rev-vdW-DF2 run on 4H-SiC(0001) with 1 ML of H atop the surface Si atoms, band of the Si-H stretch of SiH bonded to three C (the higher in wavenumber of 2 such; 2 modes per cell) at the reacting site after the step Si-H* + HfCl4 → Si-HfCl3* + HCl, cell area 1.0 nm² (remark: the product may have lower forms) finished: mean length of the stretching bonds = 1.494 Å
DFT-PBEsol run on β-phase Si3N4 (0001) surface with areal densities of 6.0 OH/nm² and 6.0 NH/nm², band of the O-H stretch of hydrogen-bonded OH bonded to Si (9 modes per cell), cell area 1.5 nm² finished: mean length of the stretching bonds = 0.996 Å